## amorphous-phase AlF3, reaction AlBr3* → Al vacancy + AlBr3(g) at a top Al atom (originally bonded to 5 F), 1.39 nm² cell
HSE06-D3(BJ)//r2SCAN+rVV10 results
remark: not checked against measurements; a state may be metastable; one site of one small amorphous model
desorption energy (E_des) of the etch product: 2.83 eV

## the reactant complex of the gas-phase ligand exchange InCl3 + AlH(CH3)2 → InHCl2 + Al(CH3)2Cl, singlet
PBE0-D3(BJ)//ωB97X-D3(BJ) results
remark: not checked against measurements
enthalpy relative to the separated reactants at 298 K: -106.1 kJ mol⁻¹

## amorphous In-Zn-O with In:Zn = 1:2, Zn atom (bonded to 5 O; to 4 O without the defect; 3.81 Å from the defect) at an O vacancy (charge +2; the missing O was bonded to 1 In and 3 Zn; nearest metals In at 2.3 Å, Zn at 2.4 Å, Zn at 2.5 Å, Zn at 2.7 Å and Zn at 3.3 Å)
HSE06 on r2SCAN geometries results
remark: such values missed their lab check; a learned potential made the glass
⁶⁷Zn quadrupolar coupling constant C_Q: -10.1 MHz

## reaction CHFCl(g) + e⁻ → CHF(g) + Cl⁻(g)
PBE0-D3(BJ)//ωB97X-D3(BJ) results
remark: not checked against measurements
0 K thermochemical threshold energy: 0.28 eV

## regular Hf-O bond near the interface of monoclinic HfO2(001) on amorphous SiO2, 0.3 Å into the monoclinic HfO2 from interface 1, total charge 0, reaction: Hf-O + H2 → Hf-H + H-O
RPBE results
remark: one path at one site in one model; not checked against measurements
forward energy barrier: 1.68 eV
E_TS − E_FS: 0.60 eV
reaction energy ΔE_r (E_FS − E_IS): 1.08 eV

## a stack of monoclinic HfO2(010) between W(110) electrodes with 5.6 more O per nm², interface 1
r²SCAN results
remark: one small model of the interface
N(W–O)/A across the electrode/oxide interface: 27.1 per nm²
mean interfacial bond length d(W-O), electrode to oxide: 2.18 angstrom

## chlorinated monoclinic HfO2(-111), with 2.3 terminal Cl and 6.9 bridging Cl per nm², recoil ejection of Cl from the surface, kick along the outward normal to the Cl atom, which has 2 Cl-Hf bonds to the surface and lies 0.69 Å below the highest atom, 1.31 nm² cell at 0 K, one trajectory after a recoil of 6.276 eV
r2SCAN molecular dynamics results
largest force drawing Cl back toward the surface: 2.52 eV/Å
chlorine height increase Δh at peak force: 0.79 angstrom
polar angle of the outgoing velocity as the Cl comes free: 18 degrees
kinetic energy of the outgoing chlorine atom transverse to the surface normal as it comes free: 0.09 eV
total kinetic energy of the slab atoms at the moment the Cl comes clear: 0.34 eV
largest substrate-atom displacement u_max at the instant the emitted Cl gets clear: 0.67 angstrom

## pristine Ru(0001), reaction [C7H5O]* + HfCp(NMe2)3 → NMe2* + [C7H5O]Hf(C5H5)(NMe2)2* (HfCp(NMe2)3 = (cyclopentadienyl)tris(dimethylamido)hafnium) at a full inhibitor layer of benzaldehyde (bound by benzaldehyde → C7H5O* + ½ H2; 2.5 per nm²), 1.57 nm² cell
optB88-vdW//r2SCAN+rVV10 results
remark: not checked against measurements; a surface atom is drawn up, over an unknown barrier
energy of the adsorbed products relative to the separated reactants: 0.56 eV

## Ge-Ge bond breaking by HF in aqueous germanium etching (cluster model GeH2(OH)-GeH3), 3 further explicit waters, etchant at 1 mol/L, an alternative to the lowest path found, direct path with no adduct
LC-ωPBE-D3(BJ)/SMD//B3LYP-D4 results
remark: this method missed its lab check; ωB97M-V's barriers for Ge and SiGe are far above those from measured etch rates
effective activation Gibbs energy at 25 °C (maximum rise above the lowest preceding minimum, reactants included): 159.1 kJ mol⁻¹

## an isolated pair of neutral Be and Ge atoms, lowest electronic state found
scalar-relativistic r2SCAN results
highest occupied one-electron energy level at an internuclear separation of 0.35 Å: -8.04 eV
highest occupied one-electron energy level at an internuclear separation of 0.4 Å: -7.87 eV
highest occupied one-electron energy level at an internuclear separation of 0.45 Å: -7.60 eV
highest occupied one-electron energy level at an internuclear separation of 0.5 Å: -7.29 eV
highest occupied one-electron energy level at an internuclear separation of 0.6 Å: -6.86 eV
highest occupied one-electron energy level at an internuclear separation of 0.7 Å: -6.63 eV

## sinoite (disilicon dinitride oxide), Ag_Si center
G0W0@r2SCAN + r2SCAN relaxation energies results
remark: less sure for a partly filled d or f shell; the host's gap may be too narrow; not converged with the cell's size; not checked against measurements
ε(−1/−2) − E_v: 3.27 eV

## zinc–rhodium neutral-atom pair in isolation, lowest electronic state found, relative to the separate atoms
scalar-relativistic Hartree-Fock results
remark: not checked against measurements
potential energy of interaction with the atoms 2.2 Å apart: 0.813 eV

## N2 on free-standing monolayer MoS2 with 1/16 of the top-layer S atoms removed, coverage 0.72 per nm², intact
r2SCAN+rVV10 results
surface distortion energy: 0.00 eV
E_def(adsorbate): 0.00 eV
interaction energy of the deformed adsorbate and surface: -0.14 eV
nonlocal dispersion contribution to the adsorption energy: -0.10 eV
ΔZPE_ads: 0.01 eV
highest harmonic ν̃ of the adsorbate: 2418 1/cm

## reaction Al(N(CH3)3)* → Al* + N(CH3)3* on Al-terminated θ-CuAl2(001)
harmonic transition-state theory on optB88-vdW//rev-vdW-DF2 results
remark: the same calculation in rev-vdW-DF2 missed its lab check on barriers
log10(k_f/s⁻¹) at 200 °C: 9.4
log10(k_f/s⁻¹) at 300 °C: 10.1
log10(k_f/s⁻¹) at 400 °C: 10.5
log10 of the reverse rate constant in s⁻¹ at 300 °C, per site at unit coverages: 8.8

## the gas-phase reaction TiCp2Cl2 + H2O → TiCpCl2(OH) + CpH
transition-state theory on r2SCAN-D4//PBE0-D3(BJ) results
remark: not checked against measurements; the barrier from the reactants' complex may be much higher
lg(k′/s⁻¹) at 200 °C and 100 Pa coreactant partial pressure, pseudo-first-order: -5.0
lg(k′/s⁻¹) at 300 °C and 100 Pa coreactant partial pressure, pseudo-first-order: -3.6
lg(k′/s⁻¹) at 400 °C and 100 Pa coreactant partial pressure, pseudo-first-order: -2.6

## cubic LuAl3 (space group Pm-3m), Al_Lu-V_Lu pair
PBEsol results
remark: not checked against measurements
binding energy of the complex (Lu vacancy and Al on Lu's site, isolated defects minus complex): 0.04 eV